formula, symmetry, case, functional, remark, result, experiment
ordered Mg0.8Zn0.2O, C2/m, -, r²SCAN+rVV10, -, energy of the self-trapped hole level above the valence band maximum 1.61 eV; self-trapping energy E_ST of a hole 0.56 eV, -
ZrNi2Si2, I4/mmm, interstitial Fe, r²SCAN, "with one Ni atom pushed out of its site, with the framework broken", interstitial iron binding energy -2.79 eV, -
Ge1 Hf1 Rh1, Pnma, -, r²SCAN, -, volume 16.3 Å³/atom, -
Mg8Hg7GeO16, C2/m, -, B3LYP, -, volume 13.8 Å³/atom, -
L10 FePd, P4/mmm, "(101) surface, slab: large", RPBE, -, RPBE adsorption energy of O -0.054 eV, -
(210) Ge4 Hf4 Sc1 Ta1 surface, P4/m, -, r²SCAN, -, surface formation energy 1.87 J m⁻², -
Ag3 Sb1 Se4, I-42m, -, r²SCAN+rVV10, -, volume 27.1 Å³/atom, -
As4 S5, P21/m, point defect N_i, "the study of a defect (r²SCAN+rVV10, against HSE06's band edges)", -, "defect formation energy for a midgap Fermi level, minimized over the allowed atomic chemical potentials 3.07 eV; interstitial formation energy at mid-gap (elemental reference) 2.04 eV", -
Ag1 Se2 Y1, P212121, -, r²SCAN+rVV10, -, calculated density 6.01 g cm⁻³; energy above the lowest-energy combination of other phases 12 meV atom⁻¹; E_coh 4.64 eV/atom, "density = 5.79 g/cm³ (orthorhombic, AgErSe2 type, X-ray density)"
As2 Pd1 Sr3, Pnma, point defect Cl_i, a hydrogen-like model (on r²SCAN+rVV10's band mass), a hydrogen-like estimate, "acceptor energy level E_A measured from the top of the valence band 0.02 eV; trap depth of the deepest defect level, relative to the nearest band edge 0.02 eV", -
(010) Fe1 Ir1 Zr1 surface, Imma, -, r²SCAN, -, surface formation energy 2.53 J m⁻², -
Bi2 O9 Si3, P63/m, -, r²SCAN+rVV10, with most of the surface rearranged, elongation of the Wulff shape 1; Wulff shape flatness 1.44; surface area fraction of the dominant form on the equilibrium crystal shape 75 %; weighted surface energy γ̄ (Wulff shape) 0.84 J m⁻²; E_f of a 5 nm nanoparticle -2.397 eV/atom; ECS sphericity 0.90, -
LaCoO3, Pnma, -, HSE06, -, calculated lowest direct bandgap 2.66 eV, "LaCoO3 (perovskite, R-3c): band gap = 0.5 eV (low-spin state, t2g to eg gap)"
As1 Ca2 O12 W2 Y1, I41/a, -, r²SCAN+rVV10, -, calculated density 6.02 g cm⁻³; energy above the lowest-energy combination of other phases -7 meV atom⁻¹; E_coh 6.33 eV/atom, "density = 5.95 g/cm³ (paraniite-(Y), single crystal, calculated from X-ray cell)"
(010) ordered Sn0.9375Ge0.0625H4 surface, P1, -, r²SCAN+rVV10, -, surface formation energy 0.09 J m⁻², -
As3 La4, I-43d, -, r²SCAN, -, net spin moment 0.00 μ_B/atom, -